- Sr3Ga2As4 (C2/c), gap: own, wavelength: 1550, thickness: 500: r2SCAN with independent particles and r2SCANh's gap difference in optical absorption threshold between polarizations 0.56 eV, absorption coefficient at 1550 nm 0.00 per μm, theoretical maximum solar cell efficiency for a film 500 nm thick 20.6 %, electronic contribution to the relative permittivity at the independent-particle level 8.82
- Bi3SbTe6 (R3m): r2SCAN with independent particles and HSE06's gap difference in optical absorption threshold between polarizations 0.03 eV, electronic contribution to the relative permittivity at the independent-particle level 22.39, theoretical maximum solar cell efficiency for a film 500 nm thick 27.5 %, absorption coefficient at 589 nm 67.11 per μm
- Ga2Te3 (Cc): r2SCAN with independent particles and HSE06's gap difference in optical absorption threshold between polarizations 0.21 eV, electronic contribution to the relative permittivity at the independent-particle level 10.01, theoretical maximum solar cell efficiency for a film 500 nm thick 18.9 %, absorption coefficient at 589 nm 7.65 per μm
- CaMnSnO4 (Pnma): r2SCAN+U with independent particles and r2SCAN+U's gap difference in optical absorption threshold between polarizations 0.65 eV, electronic contribution to the relative permittivity at the independent-particle level 4.27, absorption coefficient at 589 nm 1.96 per μm, theoretical maximum solar cell efficiency for a film 50 nm thick 1.3 %
- Cu2BeSiTe4 (I-4): r2SCAN with independent particles and HSE06's gap difference in optical absorption threshold between polarizations 0.11 eV, electronic contribution to the relative permittivity at the independent-particle level 9.28, theoretical maximum solar cell efficiency for a film 500 nm thick 15.8 %, absorption coefficient at 589 nm 2.29 per μm
- AlTa2O6 (Cmmm), gap: HSE06, wavelength: 589, thickness: 500: r2SCAN with independent particles and HSE06's gap difference in optical absorption threshold between polarizations 0.04 eV, absorption coefficient at 589 nm 3.20 per μm, theoretical maximum solar cell efficiency for a film 500 nm thick 29.1 %, electronic contribution to the relative permittivity at the independent-particle level 5.92
- Al2SiSe (I-42d), gap: own, wavelength: 589, thickness: 500: r2SCAN with independent particles and r2SCANh's gap difference in optical absorption threshold between polarizations 0.04 eV, absorption coefficient at 589 nm 0.01 per μm, theoretical maximum solar cell efficiency for a film 500 nm thick 8.4 %, electronic contribution to the relative permittivity at the independent-particle level 8.49
- MgZn4Te5 (P3m1), gap: HSE06, wavelength: 589, thickness: 500: r2SCAN with independent particles and HSE06's gap difference in optical absorption threshold between polarizations 0.10 eV, absorption coefficient at 589 nm 0.00 per μm, theoretical maximum solar cell efficiency for a film 500 nm thick 16.4 %, electronic contribution to the relative permittivity at the independent-particle level 6.83